{"compound": "hydroxylated monoclinic HfO2(001), with 7.6 bridging OH per nm², then modified (OH replaced by F: 0.9 per nm²)", "system": "recoil ejection of HfF from the surface, kick along the outward normal to the group HfF as a whole with ligands that it shared with its neighbours, which has 5 Hf-O and 1 F-Hf bonds to the surface and whose Hf lies 1.75 Å below the highest atom, 1.06 nm² cell at 0 K", "method": "DFT-r2SCAN", "avg. Bader charge (bonded O neighbors, pre-kick) [e]": -1.31}